Within HSE, PbMgIn4Te4I4 [P3m1] is found to have a theoretical electronic band gap of 1.51 eV.
TiNF [P4/mmm] was studied in r²SCAN+rVV10, where its elastic shear modulus equals 138 GPa and its E-modulus equals 344 GPa.